Computed values

gas-phase dissociative ionization e⁻ + CoCp(CO)(CNMe) → CoCp(CNMe)⁺ + CO + 2 e⁻, CNMe: methyl isocyanide by r2SCAN-D4//ωB97X-D3(BJ) (remark: not checked against measurements; the double hybrid and the other functionals disagree) → thermodynamic threshold (T = 0 K) 8.34 eV
gas-phase ion-pair formation e⁻ + Co(CO)(NO)(thf) → Co(CO)(thf)⁺ + NO⁻ + e⁻, thf: tetrahydrofuran by ωB97M-V//ωB97X-D3(BJ) (remark: not checked against measurements; spin-contaminated) → thermodynamic threshold (T = 0 K) 7.04 eV
the gas-phase dissociative ionization e⁻ + Cu(acac)(C2Me2) → Cu(C2Me2) + acac⁺ (rearranged) + 2 e⁻, C2Me2: 2-butyne, acac: acetylacetonato by r2SCAN-D4//ωB97X-D3(BJ) (remark: not checked against measurements) → thermodynamic threshold (T = 0 K) 13.20 eV
the gas-phase ion-pair formation e⁻ + SbCl2(OSiMe3) → SbCl2⁻ + OSiMe3⁺ (rearranged) + e⁻ by PBE0-D3(BJ)//ωB97X-D3(BJ) (remark: not checked against measurements; a ground state's spin is unsure) → thermodynamic threshold (T = 0 K) 7.97 eV
gas-phase dissociative ionization e⁻ + Zr(MeCp)Me → ZrMe + MeCp⁺ + 2 e⁻ by CCSD(T)//ωB97X-D3(BJ) (remark: not checked against measurements; a ground state's spin is unsure; spin-contaminated) → thermodynamic threshold (T = 0 K) 12.66 eV
gas-phase dissociative electron attachment e⁻ + PtCl2(tmeda) → PtCl(tmeda) + Cl⁻, tmeda: tetramethylethylenediamine by PBE0-D3(BJ)//ωB97X-D3(BJ) (remark: not checked against measurements) → thermodynamic threshold (T = 0 K) 0.52 eV
the gas-phase dissociative electron attachment e⁻ + YEt2(OH) → YEt2⁻ (rearranged) + OH by r2SCAN-D4//ωB97X-D3(BJ) (remark: not checked against measurements) → thermodynamic threshold (T = 0 K) 4.79 eV
gas-phase ion-pair formation e⁻ + GeMe3(NHMe) → GeMe3⁻ + NHMe⁺ (rearranged) + e⁻ by CCSD(T)//ωB97X-D3(BJ) (remark: not checked against measurements) → thermodynamic threshold (T = 0 K) 8.28 eV
the gas-phase dissociative electron attachment e⁻ + AsH(OiPr)2 → As(OiPr)2⁻ + H by r2SCAN-D4//ωB97X-D3(BJ) (remark: not checked against measurements) → thermodynamic threshold (T = 0 K) 1.88 eV
gas-phase dissociative electron attachment e⁻ + As(NHMe)3 → As(NHMe)2⁻ + NHMe by B2GP-PLYP-D3(BJ)//ωB97X-D3(BJ) (remark: not checked against measurements) → thermodynamic threshold (T = 0 K) 1.99 eV
gas-phase dissociative electron attachment e⁻ + FeCpMe(CO)2 → FeCp(CO)2⁻ + CH3 by ωB97M-V//ωB97X-D3(BJ) (remark: not checked against measurements; the double hybrid and the other functionals disagree) → thermodynamic threshold (T = 0 K) 0.79 eV
gas-phase dissociative ionization e⁻ + Co(vtms)(CO)(NO) → Co(vtms)(CO)⁺ + NO + 2 e⁻, vtms: vinyltrimethylsilane by PBE0-D3(BJ)//ωB97X-D3(BJ) (remark: not checked against measurements) → thermodynamic threshold (T = 0 K) 8.01 eV
gas-phase dissociative electron attachment e⁻ + Zr(NMe2)3(SMe) → Zr(NMe2)3⁻ + SMe by PBE0-D3(BJ)//ωB97X-D3(BJ) (remark: not checked against measurements) → thermodynamic threshold (T = 0 K) 3.70 eV
gas-phase dissociative ionization e⁻ + SnCl2(SMe2) → SnCl(SMe2)⁺ + Cl + 2 e⁻ by CCSD(T)//ωB97X-D3(BJ) (remark: not checked against measurements) → thermodynamic threshold (T = 0 K) 10.21 eV
gas-phase dissociative electron attachment e⁻ + ScH(NMe2)2 → Sc(NMe2)2⁻ + H by B2GP-PLYP-D3(BJ)//ωB97X-D3(BJ) (remark: not checked against measurements) → thermodynamic threshold (T = 0 K) 2.56 eV
gas-phase ion-pair formation e⁻ + Se(NHMe)(NEtMe) → Se(NEtMe)⁻ + NHMe⁺ (rearranged) + e⁻ by B2GP-PLYP-D3(BJ)//ωB97X-D3(BJ) (remark: not checked against measurements) → thermodynamic threshold (T = 0 K) 6.51 eV